| Compound | System | Functional | Remark | Result |
|---|---|---|---|---|
| α-cristobalite SiO2(101) with 4.9 single silanols per nm² | band of the skeletal bend at CH bonded to two C and Ir (mixed with the antisymmetric Ir-C stretch of CH bonded to two C and Ir; the lower in wavenumber of 2 such; one mode per cell) at the reacting site after the step O-H* + Ir(EtCp)(cod) → O-Ir(cod)* + EtCpH (cod = 1,5-cyclooctadiene), 1.6 nm² cell | PBEsol | not checked against measurements; another conformer than in r2SCAN+rVV10; the product may have lower forms; rough, from few k-points | infrared intensity (per cell, summed over both in-plane directions) 1.6 km/mol |
| Si(001)-2×1 with all other surface sites capped by H | band of the symmetric Ge-H stretch of GeH2 bonded to two Ge (one mode per cell) at the reacting site after the step Ge2H6(g) → Ge2H5* + H* (at the two atoms of one dimer (bare Si and bare Ge)), 2.4 nm² cell | PBEsol | not checked against measurements; the product may have lower forms; rough, from few k-points | infrared intensity (per cell, summed over both in-plane directions) 89 km/mol |
| amorphous InGaZnO4 with 6.9 OH per nm² | band of the bend of OH bonded to Ga and In (the higher in wavenumber of 2 such; one mode per cell) at the reacting site before the step O-AlCl2* + H2O → O-AlCl(OH)* + HCl (earlier: AlCl3 monomer binds at O-H and loses Cl as HCl), 1.2 nm² cell | rev-vdW-DF2 | not checked against measurements; one small patch, and a learned potential made the glass | infrared intensity (per cell, field normal to the surface) 3.3 km/mol |
| β-Si3N4(10-10) with 4.5 NH2 and 4.5 NH per nm² | band of the symmetric C-H stretch of CH3 bonded to N (the lower in wavenumber of 2 such; one mode per cell) at the reacting site after the step N-H* + Hf(NMe2)4 → N-Hf(NMe2)3* + HNMe2, 1.3 nm² cell | rev-vdW-DF2 | not checked against measurements; the product may have lower forms | infrared intensity (per cell, field normal to the surface) 0.0 km/mol |
| amorphous HfO2 with 6.7 OH per nm² | band of the bend of OH bonded to two Hf (the 3rd highest in wavenumber of 7 such; one mode per cell) at the reacting site after the step O-HfCl3* + H2O → O-HfCl2(OH)* + HCl (earlier: HfCl4 binds at O-H and loses Cl as HCl), 1.2 nm² cell | PBEsol | not checked against measurements; one small patch, and a learned potential made the glass; the product may have lower forms | infrared intensity (per cell, field normal to the surface) 1.4 km/mol |
| (2×2)-O/Ru(0001), 0.25 ML in hcp hollow sites | band of the antisymmetric Hf-N stretch of N bonded to two C and Hf (mixed with the skeletal bend at N bonded to two C and Hf; rock of CH3 bonded to N; one mode per cell) at the reacting site after the step Hf(NMe2)4 → Hf(NMe2)3* + NMe2*, 1.0 nm² cell | rev-vdW-DF2 | not checked against measurements; the product may have lower forms | infrared intensity (per cell, field normal to the surface) 3.0 km/mol |
| Si₀.₅Ge₀.₅(100)-(2×1) at 1 ML H coverage (one H on each dimer atom) | band of the Si-H stretch of SiH bonded to three Ge (one mode per cell) at the reacting site before the step Si-H* + SiMe3(NMe2) → Si-SiMe3* + HNMe2, 1.2 nm² cell | r2SCAN+rVV10 | not checked against measurements; one random arrangement of the alloy | infrared intensity (per cell, field normal to the surface) 18 km/mol |
| germanium (100)-(2×1) surface with one OH group and one hydrogen atom per dimer and the groups lined up on one side of the row | band of the Ge-O stretch of OH bonded to Ge (2 modes per cell) at the reacting site after the step O-H* + MoO2Cl2 → O-MoO2Cl* + HCl, 1.3 nm² cell | PBEsol | not checked against measurements; the product may have lower forms; rough, from few k-points | infrared intensity (per cell, summed over both in-plane directions) 170 km/mol |